Computed values

According to hybrid DFT (HSE06), tetragonal K1 Pu1 Te4 [P4/nbm] has a calculated energy band gap of 1.16 eV.

According to DFT (r2SCAN), orthorhombic B2 Fe1 W2 [Immm] has a Vzz(W) of 2.77 ×10²¹ V/m², a W quadrupolar asymmetry parameter ηQ of 0.04, a Vzz(Fe) of 2.69 ×10²¹ V/m², a Fe quadrupolar asymmetry parameter ηQ of 0.82, a Vzz(B) of -0.37 ×10²¹ V/m² and a B quadrupolar asymmetry parameter ηQ of 0.58.

At the DFT (r2SCAN) level, monoclinic Br5 Ca4 Sb1 [C2/m] shows a r2SCAN band gap without spin-orbit coupling of 1.60 eV.

According to hybrid DFT (HSE06), cubic ye'elimite (tetracalcium trialuminate sulfate) has a calculated energy band gap of 5.83 eV.

According to DFT (r2SCAN), orthorhombic Ba8 Ga2 In3 [Cmmm] has a 4s orbital population per Ga atom (occupied states) of 1.7, a normalized first moment of the occupied Ga 4s projected density of states about EF of -5.31 eV, a 4p orbital population per Ga atom (occupied states) of 3.3 and a normalized first moment of the occupied Ga 4p projected density of states about EF of -0.64 eV.

According to r2SCAN+U, monoclinic Fe1 O9 Sr3 Ta2 [C2/m] has a magnetic transition temperature from mean-field theory (MFT) of 6.2 K and a Weiss constant θ of -7.9 K.

According to DFT (r2SCAN), rhombohedral Cs1 F6 Te1 [R-3m] has an average atomic basin volume of cesium from Bader analysis of 36.1 Å³, an average atomic basin volume of tellurium from Bader analysis of 10.4 Å³ and an average atomic basin volume of fluorine from Bader analysis of 18.1 Å³.

At the DFT (r2SCAN) level, Zr4GaC2 [Cmcm] shows a reflectivity for light of wavelength 450 nm of 44 %, a reflectivity for light of wavelength 550 nm of 42 %, a reflectivity for light of wavelength 633 nm of 43 % and a reflectivity for light of wavelength 650 nm of 44 %.